{"formula": "Sr2ZrTiO6 (strontium zirconium titanium oxide)", "sg": "Fm-3m", "xc": "WC", "remark": "doubtful: the cell and its end members may not have kept one structure", "E_mix (ref. SrTiO3 and SrZrO3, both Pm-3m) [meV/atom]": 1.256}
{"formula": "Sr4ZrTi3O12 (strontium zirconium titanium oxide)", "sg": "Im-3m", "xc": "SevenNet-0+D3(BJ) (machine-learned potential)", "remark": "doubtful: the cell and its end members may not have kept one structure", "E_mix (ref. SrTiO3 and SrZrO3, both Pm-3m) [meV/atom]": 11.70}